Crystal	Functional	Remark	Dissociation enthalpy ΔH at 298 K [kJ mol⁻¹]	G(products) − G(reactants) at 298 K and 1 bar [kJ mol⁻¹]	G(products) − G(reactants) at 500 K and 1 bar [kJ mol⁻¹]	G(products) − G(reactants) at 700 K and 1 bar [kJ mol⁻¹]
gas-phase reaction [YBr3]2 → 2 YBr3	ωB97M-V//PBE0-D3(BJ)	not checked against measurements	201.3	149	110	71